Calculated properties

compound & space group & case & method & remark & result \\
\hline
Ge(001) with an overlayer of HfO2 & - & O atom (bonded to 1 P at 1.69 Å, 1 Ge at 1.93 Å and 1 Hf at 2.30 Å; bonded to the added P; 0.1 Å into the amorphous HfO2 from the interface) at a Ge dangling bond (backed by two Ge and one O) with P in place of the Ge (charge 0; 0.3 Å into the Ge from the interface) in a stack & PBEsol ΔSCF on HSE06 geometries & atoms' shifts narrowly missed their lab check; one small model of the interface; includes a wider rearrangement of the stack & O 1s core-level shift relative to the same atom in the defect-free structure 0.57 eV; initial-state contribution to the O 1s core-level shift relative to the same atom without the defect 0.60 eV; core-hole screening contribution to the O 1s shift with respect to the same atom in the absence of the defect -0.03 eV \\
dissociation of adsorbed CH2CHCHO into adsorbed CH2CHCO and H on Ni(111) & - & - & r2SCAN+rVV10//rev-vdW-DF2 & the same calculation in rev-vdW-DF2 missed its lab check & activation energy (E_a) relative to the adsorbed reactant state 0.54 eV; apparent activation energy relative to the gas-phase reactant -1.71 eV \\
initially bare α-MoO3(010), after replacing 1.5 O per nm² by S & - & lateral cell area of 1.29 nm² & r2SCAN+rVV10 & from a provisional projection; the slab may be too thin & initial-state average ICOHP of the back bonds to O left unbroken, for surface Mo that gains 1 added S neighbors -5.58 eV; final-state average ICOHP of the unbroken back bonds to O of surface Mo atoms having 1 added S neighbours -5.65 eV \\
Sn & I41/amd & white-tin-type structure, in tension along [001], other stresses relaxed & r²SCAN & past the first instability in r2SCAN & E_strain at tensile strain ε = 5% 12.7 meV/atom; E_strain at tensile strain ε = 7.5% 25.2 meV/atom; E_strain at tensile strain ε = 10% 39.8 meV/atom; E_strain at tensile strain ε = 12.5% 55.6 meV/atom; E_strain at tensile strain ε = 15% 71.8 meV/atom; E_strain at tensile strain ε = 17.5% 87.7 meV/atom \\
monolayer PtSSe on monolayer PtS2, Se-Pt-S from the bottom, in AbC AbC stacking & - & bottom-up stacking notation, uppercase anions, strained into a commensurate 1×1 cell & rev-vdW-DF2 & not checked against measurements & valence band maximum with respect to the top-surface vacuum level -6.187 eV; conduction band edge E_c relative to the vacuum level on the upper side -5.411 eV \\
RuSi (ruthenium monosilicide) & Pm-3m & platinum impurity atoms dissolved, chemical-potential range limited by precipitation of the pure elements or by vacancies forming spontaneously, without other compounds as competing phases & PBEsol on r2SCAN geometries & the same calculation in r2SCAN missed its lab check; may not be converged with the cell's size; this route is in doubt & equilibrium activation energy for diffusion by the Ru vacancy mechanism, relative to its most stable site (Ru-rich limit) 5.15 eV; activation energy for Ru-vacancy-mediated diffusion at equilibrium under Si-rich conditions, referenced to the most stable site 4.23 eV \\
thermal ALD of TiSi on Si-terminated TiSi(210) (axes b < c < a) from Ti(N(CH3)2)4, then SiHCl3, then H2 & - & doses: 10 Pa for 2 s then 100 Pa for 10 s then 100 Pa for 10 s, with 5 s purges & a mean-field microkinetic model on rev-vdW-DF2 (worse than guessing on published processes) & this model missed its lab check; growth from the precursor alone may be false; the model has no sink for the precursor's carbon, so any that stays limits growth; some by-products' volatility is assumed; whether it grows is reversed if a metal atom can join or leave the film with one halogen; saturation is unsure, as dense layers rebuild the surface; self-limited growth, with solid TiN favoured & net Si atom uptake per ALD cycle at 200 °C 0.47 atoms/nm²; net Ti atom uptake per ALD cycle at 200 °C 0.50 atoms/nm² \\
amorphous Ga-Zn oxide (Ga:Zn = 1:1) & - & O atom (of those within 4 Å) whose 1s level changes most at an O vacancy (charge 0) & r2SCAN ΔSCF & not checked against measurements; a learned potential made the glass; some sites include a lasting rearrangement of the glass & ΔE_B(O 1s) relative to the O average in the defect-free film (mean of 32 sites) -0.10 eV; E_b(O 1s, lowest of 32 sites) − E_b(O 1s, defect-free film mean) -1.11 eV; O 1s binding energy minus its mean over O atoms in the defect-free film, highest of 32 sites 0.71 eV; 1-standard-deviation spread of the O 1s XPS chemical shift over 32 sites 0.44 eV; average O 1s BE shift for the 10 sites with 2 Ga and 1 Zn nearest neighbors (vs. the O mean in the defect-free film) -0.01 eV; average O 1s BE shift for the 6 sites with 2 Ga and 2 Zn nearest neighbors (vs. the O mean in the defect-free film) 0.22 eV \\